DFT results

At the DFT (PBEsol) level, Nb_W^0 in ordered Ta0.5Nb0.5W in P2/m (32-atom simulation cell, with respect to the elemental phases) shows a formation energy of 0.16 eV.
At the PBE0 level, LaYCl6 in P-6 (remark: doubtful: it includes the strain energy of another functional's geometry) shows an energy of mixing from LaCl3 and YCl3 in the P63/m structure of 11.52 meV/atom.
According to DFT (r2SCAN), the (110) facet of Al2Pd3 in I4/mmm (6.5 Å thick) (remark: doubtful) has a density of states within about 0.2 eV of the Fermi level of 0.491 states/eV per atom.
At the DFT (PBEsol) level, the (11-20) facet of LiNiSSe in P3m1 (3.5 Å thick) shows a theoretical band gap of 0.00 eV.
At the r2SCAN+SOC level, WTe2 in Pmn21 (remark: doubtful: it includes the strain energy of another functional's geometry) shows a formation energy of -0.07 eV/atom. When it is measured, the formation enthalpy is -38 kJ/mol (single crystal, 298.15 K, fluorine combustion calorimetry).
At the DFT (PBEsol) level, the (010) facet of monoclinic CuF2 in P21/c (9.3 Å thick) shows a work function of 7.26 eV.
At the DFT (PBEsol) level, the (010) surface of AlBN2 in Cm (6.8 Å film) shows a surface energy of 1.56 J/m2.
At the DFT (PBE) level, B substituting for Si in alpha-quartz SiO2 in P3121 (1 in 9) shows a net spin moment of the cell of 1 μB and a largest spin moment on one atom of 0.219 μB.
At the DFT (PBE) level, the (001) facet of BiS2 in C2/m (22.0 Å thick) shows a surface energy of 0.09 J/m2.
According to SevenNet-0 (machine-learned potential), Vac_N^0 (next to 3 Nb and 3 V) in Nb2V2CN3 in Imm2 (32-atom simulation cell, with respect to the elemental phases) has a formation energy of 2.16 eV.
According to MACE-MPA-0 (machine-learned potential), B12Ge2C in Cm has a volume of 9.4 Å³/atom.
According to DFT (LDA), Cu3VSeS3 in R3m has a volume of 18.6 Å³/atom.
At the DFT (PBE) level, the (001) facet of S-phase MgCuAl2 (7.1 Å thick) (remark: doubtful: it includes the strain energy of another functional's geometry) shows a surface energy of 1.41 J/m2.
According to revTPSS, the (100) facet of BaZnOS in Cmcm (7.8 Å thick) has an electron affinity of 2.30 eV.
At the MS2 level, PbSO3 in Pnma (remark: doubtful: it includes the strain energy of another functional's geometry) shows a formation energy of -1.25 eV/atom. When it is measured, the formation enthalpy is -657 kJ/mol (298.15 K).
At the DFT (PBEsol) level, Zn_Ru in face-centered cubic Ru (1 out of 27) (remark: doubtful: it includes the strain energy of another functional's geometry) shows a substitution energy of 0.06 eV.